Compound & Space group & System & Theory & E$_{vac}$ − E$_F$ [eV] \\
\hline
Ni$_4$SnGe$_3$ & P2$_1$/m, #11 & (103) face, without spin polarization & r2SCAN meta-GGA & 4.54 \\
Ti$_5$NbMn$_4$ & P4/mmm, #123 & (100) face, without spin polarization & r2SCAN meta-GGA & 3.79 \\
La$_3$Zn$_{11}$ & Immm, #71 & (103) face & r2SCAN+rVV10 & 3.72 \\
Y$_2$Zr$_3$Si$_4$ & P4$_1$2$_1$2, #92 & (103) face & r2SCAN+rVV10 & 3.62 \\
Zr2N & P42/mnm & (301) surface & r2SCAN meta-GGA & 3.09 \\
HfBe$_5$ & P6/mmm, #191 & (11$\bar{2}$1) face & r2SCAN meta-GGA & 4.65 \\
BaRuGa3 & Pm-3m & (110) surface & r2SCAN meta-GGA & 3.28 \\
TaNi$_2$Te$_3$ & P2$_1$/m, #11 & (10$\bar{1}$) face, without spin polarization & r2SCAN+rVV10 & 4.68 \\
NbZn$_5$ & Cmmm, #65 & (010) face & r2SCAN meta-GGA & 3.34 \\
Ni5Ga3 & Cmmm & (130) surface, no spin & r2SCAN meta-GGA & 4.39 \\
PdPt$_7$ & Fm$\bar{3}$m, #225 & (110) face & r2SCAN meta-GGA & 5.32 \\
Mg16CdAl12 & I-43m & (100) surface & r2SCAN meta-GGA & 3.97 \\
TiBe$_4$ & I4/mmm, #139 & (103) face & r2SCAN meta-GGA & 4.63 \\
SnTe$_5$ & P2/m, #10 & (11$\bar{1}$) face & r2SCAN+rVV10 & 4.89 \\
Heusler Ni$_2$TaAl & - & (331) face, without spin polarization & r2SCAN meta-GGA & 4.59 \\
SrRu2Sb2 & I4/mmm & (001) surface & DFT (PBEsol) & 2.22 \\